Calculated properties

r²SCAN+rVV10 gives CsSnAsTe (Pmn21, #31) a computed band gap of 0.45 eV.
r2SCAN gives NaCuI2 (P3m1, #156) a computed band gap of 1.91 eV.
HSE06 predicts that Tl2CaSe2 (Ibam, #72) has a computed band gap of 1.71 eV.
HSE06 predicts that TiSn3O8 (Pmm2, #25) has a computed band gap of 3.49 eV.
HSE06 predicts that Ga2AlP3 (P3m1, #156) has a computed band gap of 2.16 eV.
DD-r²SCANH with spin-orbit coupling predicts that NaLiTe (Pnma, #62) has a computed band gap of 3.89 eV.
G0W0 with spin-orbit coupling predicts that MgCdS2 (Pna21, #33) has a computed band gap of 3.94 eV.
HSE06 predicts that In7GeCAs7S32 (P1, #1) has a computed band gap of 2.54 eV.
HSE06 gives CsHS4 (P1, #1) a computed band gap of 2.78 eV.
r2SCAN gives Ti2NiCu3Al2 (Pn-3m, #224) a computed band gap of 0.00 eV.
HSE06 gives Ge2SiO6 (Ibam, #72) a computed band gap of 5.94 eV.
HSE06 predicts that aluminum antimonate (P-421m, #113) has a computed band gap of 3.62 eV.
HSE06+D3 gives As15Te2S16Br15 (P1, #1) a computed band gap of 1.97 eV.
HSE06 gives BaNiC2 (P4/mmm, #123) a computed band gap of 0.00 eV.
HSE06 predicts that Na3ScGe2Se6 (P312, #149) has a computed band gap of 2.69 eV.
r²SCAN+rVV10 predicts that Ti4Sb2S11 (P3, #143) has a computed band gap of 0.00 eV.